DFT results

When FE Hf₀.₅Zr₀.₅O₂(111) (Pca2_1) between (111)-oriented platinum plates with no voltage across them (6 cation planes thick, ordered alloy, fcc Pt strained to fit the film, abrupt single-domain model, polarization counted from cubic fluorite, with 1/2 O added for each outermost cation at its top interface) is calculated with r²SCAN+rVV10 (remark: not checked against measurements; an electrode reconstructed; such voltages were far off in lab checks, mostly with the wrong sign), the (φn^top − φn^bottom)/e at zero displacement field is 0.82 V.